Simulation summary

TiMnSe<sub>4</sub> (titanium manganese selenide) [C2/m], nanosheet, number of layers: 1
functional: rev-vdW-DF2
formation energy: -0.71 eV/atom

Co-Ni-Ag compound CoNiAg<sub>14</sub> [Cmmm]
functional: r2SCAN
remark: doubtful: it includes the strain energy of another functional's geometry
formation energy: 0.13 eV/atom

Ru<sub>4</sub>Ta<sub>3</sub>NbC<sub>6</sub> (ruthenium tantalum niobium carbide) [P1]
functional: HSE06
formation energy: -0.22 eV/atom

La-Pd-Pt-Ga compound La<sub>2</sub>Pd<sub>2</sub>Pt<sub>4</sub>Ga [C2]
functional: rMS-RPBEl
remark: doubtful: it includes the strain energy of another functional's geometry
formation energy: -0.91 eV/atom